Computed values

DFT-PBEsol run on Co3NiSi4 in R3 finished: electrical resistivity at 300 K = 26.6 uOhm cm
DFT-r2SCAN run on intermetallic Rh₂PdAl in I4/mmm, lattice fixed to that of Rh₂PdSn (remark: doubtful) finished: electrical resistivity at 300 K = 101.2 uOhm cm
DFT-r2SCAN run on intermetallic TiCuAl₂ in R3m finished: electrical resistivity at 300 K = 21.2 uOhm cm
DFT-PBEsol run on LaHfP₂ (lanthanum hafnium phosphide) in R3̄m finished: electrical resistivity at 300 K = 18.0 uOhm cm
DFT-r2SCAN run on intermetallic TaNbWMo₃ in Pm, lattice fixed to that of TaNbWRu₃ finished: electrical resistivity at 300 K = 4.6 uOhm cm
DFT-r2SCAN run on RuNi3Si8 in Pm-3m, +1.6% biaxial strain in the (001) plane finished: electrical resistivity at 300 K = 15.6 uOhm cm
DFT-PBEsol run on intermetallic MoNb₆Pd in I4/mmm finished: electrical resistivity at 300 K = 22.0 uOhm cm
DFT-r2SCAN run on intermetallic V₂In in I4/mmm, +1.5% uniaxial deformation along [001] finished: electrical resistivity at 300 K = 16.8 uOhm cm
DFT-PBEsol run on intermetallic TaNi₆Cd in P4/mmm finished: electrical resistivity at 300 K = 17.5 uOhm cm
DFT-r2SCAN run on TiV₂Si₆ (titanium vanadium silicide) in C222, lattice fixed to that of TiNb₂Si₆ finished: electrical resistivity at 300 K = 27.4 uOhm cm
DFT-PBEsol run on intermetallic Ru₅Al in P6̄2m, lattice fixed to that of Cu₅Al finished: electrical resistivity at 300 K = 28.5 uOhm cm
DFT-PBEsol run on intermetallic Ti₃In in P4/mmm finished: electrical resistivity at 300 K = 36.2 uOhm cm